Relaxed structures from a DFT study of a regular Si-O bond near the interface of SiO2 on the polar faces of Al0.25Ga0.75N

They can include metastable forms and reference structures, such as a clean host or a free molecule. Learned potentials proposed many of the starting structures, and made any amorphous part.

A reaction's end (Al20FGa59H7N75O73Si33), relaxed in HSE06:
268
Lattice="11.4786 0 0 -0.4415 11.4701 0 0.8757 -0.6175 24.9292" pbc="T T T"
N 8.477 7.18 0.491
N 2.282 8.838 0.451
N 4.601 11.058 0.592
N 9.382 4.158 0.685
N 6.221 4.893 0.748
N 3.276 5.716 0.72
N 0.142 6.445 0.704
N 5.405 7.929 0.689
N 10.736 9.562 0.844
N 7.761 10.316 0.844
N 1.856 0.41 0.875
N 10.349 1.137 0.932
N 7.2 1.903 0.871
N 1.013 3.394 0.852
N 4.109 2.696 0.963
Ga 8.008 5.409 1.247
Ga 10.274 7.711 1.23
Ga 4.074 9.295 1.215
Ga 6.771 0.083 1.346
Ga 3.721 0.847 1.309
Ga 11.133 4.699 1.335
Ga 1.901 7.031 1.263
Ga 7.198 8.509 1.303
Al 1.031 10.062 1.281
Ga 8.987 2.394 1.401
Ga 2.764 3.976 1.428
Al 4.998 6.172 1.375
Al 9.465 10.855 1.425
Al 0.57 1.655 1.457
Ga 5.886 3.17 1.5
N 8.006 5.451 3.234
N 1.946 7.015 3.249
N 10.247 7.721 3.207
N 7.129 8.484 3.249
N 4.079 9.227 3.215
N 1.075 9.983 3.197
N 6.743 0.091 3.295
N 3.699 0.856 3.283
N 0.601 1.648 3.318
N 8.944 2.41 3.342
N 11.143 4.694 3.28
N 4.978 6.22 3.275
N 9.416 10.797 3.299
N 5.88 3.209 3.41
N 2.78 4.003 3.361
Ga 10.753 9.503 3.847
Ga 1.922 0.329 3.867
Ga 10.295 1.129 3.909
Ga 4.093 2.657 3.939
Ga 1.002 3.442 3.938
Ga 9.363 4.214 3.912
Al 6.29 4.978 3.913
Al 3.233 5.754 3.906
Ga 0.14 6.484 3.865
Ga 8.483 7.223 3.878
Al 5.393 7.99 3.857
Al 2.356 8.759 3.874
Ga 7.629 10.276 3.895
Ga 4.543 11.02 3.909
Ga 7.18 1.876 3.956
N 1.902 0.341 5.813
N 10.283 1.122 5.842
N 6.287 4.975 5.807
N 3.198 5.762 5.81
N 0.158 6.456 5.84
N 8.483 7.246 5.828
N 5.376 8.028 5.769
N 2.369 8.741 5.799
N 10.737 9.515 5.795
N 7.582 10.311 5.848
N 7.155 1.845 5.889
N 4.078 2.651 5.878
N 0.963 3.45 5.869
N 9.409 4.221 5.858
N 4.558 11.008 5.875
Ga 0.579 1.627 6.448
Ga 8.945 2.404 6.436
Ga 2.749 3.964 6.446
Al 11.15 4.701 6.436
Al 1.897 6.991 6.419
Ga 10.264 7.74 6.426
Al 4.102 9.254 6.442
Ga 1.022 10.029 6.434
Ga 9.387 10.791 6.408
Al 6.727 0.091 6.459
Ga 3.661 0.844 6.467
Ga 5.859 3.189 6.478
Ga 8.042 5.464 6.496
Ga 4.977 6.25 6.493
Ga 7.137 8.511 6.47
N 6.715 0.114 8.349
N 11.146 4.676 8.321
N 1.898 6.978 8.33
N 9.379 10.785 8.336
N 3.624 0.886 8.425
N 0.605 1.586 8.391
N 8.935 2.395 8.354
N 5.821 3.226 8.433
N 2.778 3.926 8.383
N 7.991 5.438 8.447
N 10.225 7.758 8.368
N 7.091 8.483 8.431
N 4.13 9.228 8.359
N 1.017 10.087 8.399
N 5.024 6.245 8.487
Ga 10.264 1.11 8.937
Al 4.076 2.677 8.937
Ga 0.084 6.472 8.908
Ga 2.339 8.777 8.945
Al 1.898 0.364 9.006
Ga 7.168 1.91 9.003
Ga 0.997 3.4 9.008
Ga 9.377 4.171 8.997
Ga 3.241 5.691 9.029
Ga 10.7 9.54 8.99
Ga 7.606 10.288 8.963
Ga 4.525 11.039 8.998
Al 6.28 4.947 9.126
Ga 8.458 7.233 9.062
Al 5.385 8.008 9.136
N 10.258 1.127 10.841
N 4.042 2.705 10.784
N 11.595 6.51 10.837
N 7.221 1.913 10.947
N 0.959 3.331 10.949
N 9.4 4.113 10.909
N 2.299 8.727 10.912
N 10.696 9.566 10.947
N 7.628 10.298 10.874
N 1.908 0.367 10.958
N 3.165 5.732 11.016
N 8.474 7.225 11.009
N 4.496 11.023 10.972
N 6.278 4.921 11.086
N 5.321 8.073 11.113
Al 1.841 6.97 11.183
Ga 3.72 0.952 11.399
Ga 6.74 0.121 11.502
Al 0.505 1.569 11.505
Al 8.981 2.374 11.523
Ga 11.162 4.684 11.495
Ga 1.007 10.041 11.495
Ga 9.357 10.848 11.478
Ga 5.787 3.071 11.586
Ga 2.713 3.891 11.649
Ga 10.253 7.743 11.588
Ga 8.119 5.394 11.66
Ga 7.178 8.552 11.654
Al 3.948 9.338 11.697
Ga 4.949 6.222 11.789
O 11.708 1.071 13.139
O 5.155 2.044 13.06
O 9.268 2.162 13.218
H 2.764 3.765 13.172
O 11.376 5.216 13.213
H 10.446 7.907 13.168
O 3.125 9.662 13.236
O 6.911 -0.145 13.259
O 8.704 5.278 13.367
H 11.233 8.84 13.359
O 7.614 8.915 13.403
F 0.464 9.559 13.397
O 5.009 6.081 13.612
O 9.108 11.075 13.615
Si 10.291 1.133 13.902
Si 7.552 10.409 13.987
Si 10.094 5.253 14.175
Si 5.283 2.244 14.672
O 3.29 7.608 14.836
Si 3.214 9.208 14.804
O 6.437 3.397 14.866
Si 4.213 6.295 14.999
O 3.801 2.624 15.207
O 10.242 4.013 15.194
O 3.105 5.128 15.225
O 10.112 6.57 15.156
O 4.617 9.833 15.239
O 10.623 1.468 15.447
O 5.693 0.949 15.53
O 7.117 10.528 15.542
O 1.223 3.18 15.67
Si 2.759 3.678 15.84
O 2.006 9.57 15.849
Si 5.574 10.9 15.949
Si 11.129 2.938 15.979
O 7.841 5.544 15.952
Si 7.207 4.03 16.145
O 5.17 6.469 16.335
Si 9.012 6.659 16.324
O 8.716 8.255 16.582
O 10.99 9.667 16.688
O 8.242 2.965 16.779
Si 1.06 9.413 17.168
O 6.05 4.208 17.266
O 3.011 3.778 17.413
Si 9.547 9.39 17.412
O 5.242 10.678 17.496
O 10.726 3.05 17.554
Si 5.691 5.722 17.705
O 8.645 10.708 17.741
O 9.565 6.166 17.763
O 1.148 7.96 17.938
Si 9.191 2.945 18.103
O 1.522 10.56 18.238
O 7.017 6.258 18.527
O 4.463 5.638 18.737
Si 3.199 4.621 18.755
O 9.048 1.578 18.927
Si 8.532 5.762 18.945
O 9.98 8.906 18.9
Si 5.545 -0.401 19.045
O 1.911 5.569 18.984
Si 8.588 0.048 19.081
O 8.704 4.152 19.085
O 4.594 0.909 19.192
Si 1.464 7.089 19.293
O 7.035 0.028 19.438
Si 1.788 -0.348 19.756
O 3.474 3.457 19.826
O 4.577 9.741 19.844
O 2.171 1.21 19.94
O 2.685 7.852 20.026
Si 3.649 1.881 20.1
Si 10.083 9.83 20.235
O 11.313 10.859 20.213
O 9.003 6.491 20.301
O 11.671 6.877 20.304
O 8.805 10.784 20.366
Si 3.362 9.135 20.737
O 2.271 10.322 20.807
Si 10.278 7.115 21.082
O 10.173 8.704 21.368
O 4.34 1.925 21.553
O 5.771 -0.241 22.121
O 3.667 8.678 22.274
Si 5.237 1.171 22.632
O 10.134 6.456 22.592
O 5.352 4.203 23.231
O 1.57 7.31 23.244
O 6.163 8.633 23.169
O 11.481 4.268 23.297
O 2.754 4.706 23.345
O 6.43 1.945 23.412
O 10.189 1.921 23.385
O 8.775 4.109 23.387
O 7.404 6.26 23.4
O 1.536 0.877 23.515
O 4.679 6.613 23.547
Ga 6.008 10.367 23.538
O 8.191 -0.564 23.585
O 8.742 8.332 23.556
Si 2.7 8.384 23.558
O 10.325 10.354 23.647
Ga 7.013 3.726 23.731
Ga 1.19 5.571 23.678
Si 8.961 6.748 23.676
O 1.996 9.863 23.679
O 4.115 0.656 23.763
Si 10.201 3.464 23.798
Si 4.202 5.08 23.847
Si 6.151 7.232 23.842
Ga 11.268 0.598 23.88
Si 2.703 -0.057 24.046
Si 8.852 9.854 24.006
H 8.032 1.258 24.777
H 1.918 2.757 24.758
H 11.559 9.043 24.754
H 5.082 2.122 24.881

A reaction's end (Al20FGa59H7N75O73Si33), relaxed in HSE06:
268
Lattice="11.4786 0 0 -0.4415 11.4701 0 0.8757 -0.6175 24.9292" pbc="T T T"
N 8.521 7.182 0.518
N 2.34 8.841 0.47
N 4.669 11.078 0.597
N 9.45 4.161 0.693
N 3.34 5.723 0.731
N 0.203 6.444 0.728
N 5.452 7.955 0.704
N 6.278 4.901 0.752
N 1.931 0.425 0.9
N 10.424 1.138 0.939
N 7.276 1.916 0.874
N 1.086 3.399 0.862
N 10.797 9.569 0.863
N 7.83 10.347 0.879
N 4.186 2.698 0.953
Ga 10.34 7.717 1.243
Ga 4.135 9.32 1.23
Ga 3.799 0.856 1.325
Ga 8.073 5.405 1.258
Ga 1.967 7.039 1.278
Ga 7.258 8.531 1.321
Al 1.099 10.072 1.292
Ga 6.834 0.102 1.362
Ga 9.066 2.398 1.415
Ga 2.843 3.977 1.429
Ga 11.203 4.699 1.352
Al 5.067 6.186 1.381
Al 0.642 1.664 1.472
Ga 5.96 3.179 1.503
Al 9.54 10.866 1.454
N 8.109 5.456 3.242
N 10.347 7.733 3.22
N 4.179 9.245 3.232
N 1.174 9.994 3.21
N 6.844 0.105 3.312
N 3.802 0.867 3.297
N 0.698 1.658 3.332
N 11.242 4.7 3.295
N 5.08 6.233 3.282
N 2.045 7.029 3.258
N 7.23 8.498 3.267
N 9.522 10.809 3.323
N 9.049 2.416 3.356
N 5.984 3.214 3.412
N 2.883 4.008 3.363
Ga 2.025 0.34 3.875
Ga 10.4 1.138 3.939
Ga 4.2 2.667 3.947
Ga 1.107 3.45 3.95
Ga 9.467 4.219 3.93
Al 6.397 4.984 3.912
Al 3.334 5.764 3.901
Ga 0.241 6.495 3.871
Ga 8.589 7.23 3.888
Al 5.497 8.005 3.869
Al 2.461 8.774 3.887
Ga 10.858 9.512 3.868
Ga 7.737 10.292 3.911
Ga 4.65 11.035 3.93
Ga 7.288 1.887 3.972
N 2.038 0.356 5.819
N 6.426 4.974 5.803
N 3.323 5.777 5.798
N 0.29 6.47 5.84
N 8.625 7.253 5.836
N 5.514 8.044 5.784
N 2.507 8.759 5.813
N 10.874 9.528 5.816
N 10.421 1.131 5.872
N 7.295 1.853 5.906
N 4.216 2.663 5.885
N 1.094 3.463 5.88
N 9.54 4.226 5.875
N 7.728 10.329 5.864
N 4.701 11.025 5.899
Ga 2.886 3.979 6.438
Al 11.283 4.723 6.444
Al 2.027 7.006 6.418
Ga 10.408 7.751 6.448
Ga 9.532 10.8 6.449
Al 6.879 0.102 6.481
Ga 3.794 0.857 6.476
Ga 0.724 1.638 6.47
Ga 9.083 2.412 6.467
Ga 6.002 3.193 6.489
Ga 8.176 5.473 6.508
Ga 5.109 6.246 6.461
Ga 7.294 8.528 6.467
Al 4.243 9.272 6.456
Ga 1.16 10.05 6.45
N 11.298 4.711 8.323
N 2.05 7.001 8.326
N 6.909 0.121 8.38
N 3.792 0.9 8.43
N 0.792 1.604 8.413
N 9.1 2.398 8.389
N 5.994 3.22 8.446
N 2.946 3.952 8.365
N 5.183 6.228 8.433
N 10.403 7.772 8.386
N 7.291 8.504 8.422
N 4.309 9.252 8.393
N 1.195 10.113 8.409
N 9.561 10.793 8.384
N 8.146 5.448 8.459
Al 4.232 2.694 8.929
Ga 2.489 8.791 8.931
Ga 10.456 1.127 8.967
Ga 7.338 1.911 9.049
Ga 1.163 3.445 8.982
Ga 9.543 4.185 9.01
Ga 3.395 5.72 9.011
Ga 0.25 6.491 8.962
Al 5.597 7.966 9.025
Ga 10.902 9.542 9.041
Ga 7.794 10.296 9.024
Ga 4.711 11.102 8.996
Al 2.082 0.376 9.069
Al 6.431 4.95 9.12
Ga 8.647 7.24 9.074
N 4.206 2.729 10.759
N 10.495 1.162 10.869
N 1.148 3.43 10.898
N 9.569 4.125 10.917
N 0.313 6.543 10.899
N 2.554 8.76 10.918
N 2.119 0.392 11.022
N 7.387 1.899 11.021
N 3.338 5.78 10.977
N 8.666 7.227 11.008
N 5.557 7.993 10.952
N 10.957 9.559 10.976
N 7.86 10.295 10.966
N 4.72 11.052 11.008
N 6.413 4.923 11.09
Al 2.033 7.022 11.238
Al 4.287 9.279 11.201
Ga 3.921 1.005 11.543
Al 0.757 1.683 11.477
Al 9.175 2.385 11.544
Ga 11.326 4.719 11.537
Ga 9.642 10.858 11.483
Ga 6.98 0.101 11.643
Ga 5.928 3.069 11.556
Ga 2.891 3.948 11.602
Ga 8.264 5.403 11.631
Ga 7.355 8.508 11.615
Ga 10.45 7.775 11.716
Ga 1.228 10.048 11.677
Ga 5.085 6.219 11.795
O 5.04 1.878 13.009
H 2.959 3.902 13.123
O 0.604 1.696 13.187
O 9.422 2.094 13.226
H 10.421 7.909 13.246
O 11.34 5.166 13.289
O 10.485 -0.311 13.39
O 7.111 -0.188 13.416
O 8.653 5.173 13.367
O 7.05 8.635 13.406
O 1.487 9.463 13.389
O 4.904 6.149 13.621
Si 10.679 1.327 13.851
H 9.595 10.596 14.054
Si 10.025 5.207 14.203
Si 6.959 9.97 14.273
Si 5.055 2.226 14.619
O 3.203 7.814 14.605
O 6.243 3.344 14.745
Si 2.408 9.231 14.676
O 3.518 10.429 14.684
F 8.416 10.159 14.949
Si 4.039 6.452 14.953
O 3.593 2.747 15.073
O 2.919 5.287 15.216
O 9.957 6.518 15.19
O 10.091 3.98 15.253
O 5.409 0.95 15.536
O 10.772 1.469 15.453
O 5.94 9.921 15.514
O 1.073 3.376 15.823
Si 2.626 3.812 15.824
O 7.611 5.506 15.846
Si 4.645 10.858 15.772
Si 6.967 4.014 16.041
Si 11.012 2.966 16.076
O 1.628 9.304 16.068
Si 8.796 6.551 16.298
O 4.904 6.588 16.366
O 8.383 8.103 16.578
O 7.986 2.952 16.696
O 10.644 9.563 16.671
O 5.771 4.239 17.109
Si 0.64 9.3 17.317
Si 9.184 9.299 17.329
O 4.153 10.587 17.276
O 2.996 3.796 17.376
O 8.273 10.621 17.536
O 10.446 2.946 17.605
Si 5.438 5.722 17.669
O 9.321 6.027 17.74
Si 8.873 2.858 18.053
O 0.753 7.862 18.071
O 1.057 10.487 18.361
O 6.786 6.195 18.491
Si 8.125 -0.073 18.843
O 8.591 1.464 18.797
Si 2.998 4.566 18.772
O 4.275 5.572 18.783
O 9.612 8.889 18.845
Si 4.527 11 18.795
O 6.54 -0.195 18.878
Si 8.279 5.659 18.926
O 1.671 5.475 18.96
O 4.218 0.929 19.105
O 8.392 4.043 19.066
Si 1.201 6.971 19.348
O 3.104 3.373 19.847
O 4.111 9.771 19.773
Si 1.364 -0.454 19.899
O 2.463 7.691 20.053
O 1.899 1.055 20.161
Si 3.353 1.811 20.153
Si 9.627 9.806 20.183
O 8.28 10.687 20.181
O 8.77 6.362 20.291
O 10.844 10.867 20.297
O 11.431 6.802 20.371
Si 3.027 9.041 20.729
O 1.783 10.067 20.884
Si 10.007 7.065 21.063
O 9.755 8.652 21.291
O 4.234 1.864 21.511
O 5.817 -0.223 22.066
O 3.568 8.653 22.216
Si 5.225 1.171 22.568
O 10.012 6.446 22.581
O 5.389 4.252 23.214
O 6.12 8.661 23.173
O 6.409 1.974 23.336
O 11.489 4.308 23.285
O 1.552 7.32 23.306
O 10.259 1.921 23.394
O 8.799 4.081 23.407
O 2.787 4.71 23.367
O 7.386 6.265 23.434
O 1.593 0.871 23.532
Ga 6.047 10.409 23.509
O 8.237 -0.555 23.592
O 4.671 6.649 23.573
O 8.703 8.337 23.649
Si 2.715 8.371 23.583
O 10.364 10.339 23.639
O 4.169 0.629 23.749
Ga 7.033 3.728 23.722
Ga 1.221 5.57 23.7
Si 8.934 6.753 23.73
O 2.037 9.858 23.742
Si 10.241 3.465 23.805
Ga 11.323 0.583 23.887
Si 4.234 5.1 23.86
Si 6.151 7.266 23.86
Si 8.893 9.867 24.04
Si 2.758 -0.059 24.074
H 8.126 1.263 24.78
H 1.987 2.76 24.768
H 11.622 9.049 24.773
H 5.163 2.106 24.868
